Simulation summary

Task: estimate the r2SCAN result for the (100) surface of ZnAlON (Pca21) (ending in ZnAlON over ZnAlON).
Answer: filled surface states above valence top 0.59 eV and tensile surface stress averaged over directions -1.6 N/m